{"compound": "H transfer from adsorbed CH2NH to the Ni/Si-terminated NiSi(010) surface (unit cell with b < a < c) to give CHNH* and H*", "method": "optB88-vdW//rev-vdW-DF2", "remark": "the same calculation in rev-vdW-DF2 missed its lab check", "intrinsic activation energy of the surface step, from the adsorbed reactant [eV]": 1.07, "saddle-point energy with respect to the gaseous reactant [eV]": -1.36}
{"compound": "Ir", "space_group": "Fm-3m", "system": "randomly distributed Al_Ir substitutional defects, concentration of 12.0 per 100 host sites, no thermal vibrations, isotropic average", "method": "PBEsol + Kubo-Greenwood", "remark": "not checked against measurements; spin-orbit coupling, which is left out, would probably raise it", "electrical resistivity in the T → 0 limit [μΩ·cm]": 51.1, "residual resistivity per unit defect concentration [μΩ cm per % of sites]": 4.3}
{"compound": "the gas-phase reaction Sn(NEtMe)4 + H2O → Sn(NEtMe)3(OH) + HNEtMe", "method": "transition-state theory on PBE0-D3(BJ)", "remark": "not checked against measurements; the reactants first form a complex; the barrier from the reactants' complex may be much higher", "decadic logarithm of the rate per molecule (s⁻¹) at T = 200 °C with 100 Pa of the co-reactant": 1.7, "decadic logarithm of the rate per molecule (s⁻¹) at T = 300 °C with 100 Pa of the co-reactant": 1.7, "decadic logarithm of the rate per molecule (s⁻¹) at T = 400 °C with 100 Pa of the co-reactant": 1.7}
{"compound": "amorphous SiO2 surface bearing 4.1 OH groups per nm²", "system": "reaction Ru(C6H6)(chd) → Ru(C6H6)* + chd (Ru(C6H6)(chd) = (benzene)(1,3-cyclohexadiene)ruthenium) at a full inhibitor layer of (dimethylamino)trimethylsilane (bound by SiMe3(NMe2) + H* → SiC3H9* + C2H7N; 2.8 per nm²), less one molecule per cell,, surface cell area 1.45 nm²", "method": "rev-vdW-DF2//r2SCAN+rVV10", "remark": "not checked against measurements; one patch of a glass that a learned potential made; the slab has a lower form", "energy of the separated products relative to the separated reactants [eV]": 3.14}
{"compound": "a 4-atom Au cluster on Cu(111)", "system": "lowest flat-lying form", "method": "r2SCAN+rVV10", "shortest intracluster Au–Au distance [Å]": 2.70, "distance to the nearest surface Cu atom [Å]": 2.49, "net atomic charge summed over the cluster, Bader method [e]": -1.00, "Σm_Hirshfeld over the cluster atoms (spin only) [Bohr magnetons]": 0.0, "cluster/support interaction energy with the isolated cluster kept at its adsorbed geometry (positive for attraction) [eV]": 8.41}
{"compound": "zinc-blende InP", "space_group": "F-43m", "system": "interstitial Al, charge +3, no free-carrier scattering, 1e20 defects/cm³", "method": "PBEsol (partly with r2SCAN force constants) + T-matrix and Boltzmann transport", "remark": "the same calculation in r2SCAN missed its lab check on dopants that give free carriers; the defect's scattering is probably a little low", "kL (T = 200 K) [W m⁻¹ K⁻¹]": 28.8, "kL (T = 400 K) [W m⁻¹ K⁻¹]": 15.4, "kL (T = 600 K) [W m⁻¹ K⁻¹]": 10.6}
{"compound": "the reaction CoH(PF3)2* → Co(PF3)2* + H* on Co/Si-terminated CoSi(100)", "method": "rev-vdW-DF2", "remark": "this method puts whole depositions too far uphill; a bond is so stretched that an adsorbate may be little more than its pieces", "energy change of the surface reaction, each species adsorbed on its own [eV]": 0.19}
{"compound": "SrTiO3 in the perovskite structure with 1 Na and 1 F substituting for Sr and O, respectively, per 4 f.u.", "system": "most stable configuration found, cell and ions fully relaxed, Cm symmetry", "method": "DFT (PBEsol)", "remark": "not checked against measurements; its symmetry isn't settled", "calculated Eg [eV]": 2.0}
{"compound": "gas-phase dissociation AlMe3(NHMe2) → AlMe3 + HNMe2", "method": "PBE0-D3(BJ)//ωB97X-D3(BJ)", "remark": "not checked against measurements", "bond dissociation energy at 0 K [eV]": 1.16}
{"compound": "InGaZnO4 in the amorphous phase", "system": "O atom (bonded to 1 In, 1 Ga and 1 Zn at 1.93 to 2.09 Å), quenched, defect-free, sample ID 2", "method": "HSE06 on r2SCAN geometries", "remark": "such values missed their lab check; a learned potential made the glass", "¹⁷O C_Q [MHz]": 3.30}
{"compound": "gaseous BiMe2(NH2)", "method": "PBE0-D3(BJ)", "shortest Bi-C bond length (center to ligand) [Å]": 2.240, "longest Bi–C coordination distance at the Bi center [Å]": 2.255, "coordination bond length Bi-N, central atom to ligand [Å]": 2.149, "intrinsic atomic orbital (IAO) charge of the central Bi atom [e]": 0.88, "Q_Bader of the central Bi [e]": 1.13}
{"compound": "interstitial H near the interface of Si3N4 on the polar faces of GaN", "system": "2.5 Å into the amorphous Si3N4 from interface 2, the N face, (000-1), of GaN against Si3N4, bonded to 1 N at charge +1, bonded to 1 Si at charge -1", "method": "HISS", "remark": "one site in one model; a metastable level in HSE06; the H stays a proton, with its electrons on the stack's own atoms; its depth differs with its charge; the same calculation in HSE06 missed its lab check", "(0/-1) charge transition level above the VBM of GaN [eV]": 2.99}
{"compound": "isolated neutral C–Xe atom pair", "system": "b = 0 trajectory on the lowest electronic state found, as a function of relative translational energy", "method": "scalar-relativistic PBE0", "remark": "not checked against measurements", "distance of closest approach at 1000 eV [Å]": 0.4399, "distance of closest approach at 3000 eV [Å]": 0.2775}
{"compound": "bixbyite In2O3", "system": "copper substitutional on indium, charge -1, spin 1/2, on the In site with 6 O at a mean 2.19 Å, about C2 symmetry, nucleus: O with 3 In at 2.13 to 2.18 Å and 1 Cu at 2.17 Å, 2.17 Å from the atom with the most spin, mean of 2 alike", "method": "r2SCAN on HSE06 geometries", "¹⁷O nuclear quadrupole coupling e²Qq/h [MHz]": 0.91, "spin density integrated over the atom's Voronoi cell [electrons]": 0.065}
{"compound": "CH3N(a) → CH3(a) + N(a) on the Al-terminated (110) face of Al3Ti", "method": "rev-vdW-DF2", "C-N separation at the saddle point for the dissociating bond [Å]": 2.09, "modulus of the imaginary harmonic frequency of the transition structure on a rigid slab [cm⁻¹]": 561, "Q_ads^TS (Bader, net) [e]": -1.93, "ΔZPE‡ (forward) [eV]": -0.12}
{"compound": "interstitial Cu in amorphous ZrSiO4", "system": "charge state +2, averaged over cells", "method": "DFT (r2SCAN)", "remark": "not checked against measurements; a learned potential made the glass", "activation barrier for moving 10 Å from the ground-state site [eV]": 2.04}